Q: What does HISS give for MgY2GeO6 (R-3, No. 148) (remark: doubtful)?
A: The hole conductivity effective mass (directional harmonic mean) is 1.133 m₀.

Task: estimate the optPBE-vdW result for a neutral Pt vacancy (site 2 of 5) in TaVPt14 (P4/mmm) (32-atom cell).
Answer: electronic density of states near the Fermi level (within about 0.4 eV) 0.982 states/eV per atom

Task: estimate the TASK result for the SrMgZn2(11-20) surface (R-3m, No. 166) (4.6 Å film).
Answer: work function 3.07 eV

Q: What does GGA-PBEsol give for the (100) surface of LaIrPdGa2 (P4/nmm) (8.5 Å film)?
A: The calculated bandgap is 0.00 eV.